DFT results

Within r2SCAN, Ca₂Ag₇Al₃ (P2/m, no. 10) is found to have a Fermi-level DOS projected onto Ca 3d orbitals (per eV per Ca atom) of 0.44, a Fermi-level DOS projected onto Ag 4d orbitals (per eV per Ag atom) of 0.055 and a Fermi-level DOS projected onto Al 3p orbitals (per eV per Al atom) of 0.60.

MgInRhO4 (P4122) was studied in HSE06, where its theoretical energy band gap equals 3.28 eV.

CaScTe2 (R-3m) was studied in r2SCAN+rVV10, where its reflectance at a wavelength of 450 nm equals 24 %, its reflectance at a wavelength of 550 nm equals 19 %, its reflectance at a wavelength of 633 nm equals 16 % and its reflectance at a wavelength of 650 nm equals 16 %.

Within r2SCAN+U, In2USnBr8 (P-1) is found to have an E_above_hull of 65 meV per atom and a crystallographic density D_x of 4.40 g/cc.

Within r2SCAN, EuZnPH (P6₃mc, no. 186) is found to have a local magnetic moment on Eu of 6.64 μB and a local magnetic moment on P of -0.03 μB.

Within r2SCAN, Mg₂In₆Ga (C2/m, no. 12) (remark: metallic, and in good metals electrons carry most of the heat) is found to have a B/G of 6.22, a P-wave velocity V_P of 2.97 km/s, a transverse acoustic velocity of 1.08 km/s, a mean acoustic wave velocity of 1.23 km/s, a Debye temperature (Θ_D) of 127 K and a κ_min of 0.35 W/(m·K).

Within r2SCAN+U, NaLi2Co(CO3)(PO4) (P21) is found to have a net spin moment of 0.00 Bohr magnetons per atom.

Within r2SCAN+rVV10, AuInZrTe₃ (Cmcm, no. 63) is found to have an absorptive part of the interband relative permittivity at 0.5 eV of 8.3, an absorptive part of the interband relative permittivity at 0.75 eV of 12, an absorptive part of the interband relative permittivity at 1 eV of 11, an absorptive part of the interband relative permittivity at 1.25 eV of 16, an absorptive part of the interband relative permittivity at 1.5 eV of 20 and an absorptive part of the interband relative permittivity at 2 eV of 20.

ZnFeNpO₆ (P3̄1c, no. 163) was studied in r2SCAN+U, where its average volume per atom equals 11.5 Å3/atom.

Within r2SCAN+rVV10, La8P3Se4F (R-3m) is found to have a shortest La–P distance of 2.92 Å, a shortest La–F distance of 2.96 Å and a shortest La–Se distance of 3.04 Å.

Within r2SCAN, Ta₂RhAl₃ (P6₃/mmc, no. 194) is found to have a single-crystal elastic constant C11 of 330 GPa, a single-crystal elastic constant C12 of 105 GPa, a single-crystal elastic constant C13 of 123 GPa, a single-crystal elastic constant C33 of 358 GPa and a single-crystal elastic constant C44 of 122 GPa.

Within r2SCAN, Mg₄Ag₂ZnGa₂ (P1̄, no. 2) is found to have an optical absorption per unit volume of a small spherical particle in water between 400 and 700 nm of 7.9 μm²/μm³ and an optical absorption per unit volume of a small spherical particle in water between 700 and 1350 nm of 2.7 μm²/μm³.